* monoclinic W2CuP3 [C2/m]: r2SCAN 5d-projected local density of states at the Fermi level per eV per tungsten atom 0.65, 3d-projected local density of states at the Fermi level per eV per copper atom 0.087, 3p-projected local density of states at the Fermi level per eV per phosphorus atom 0.16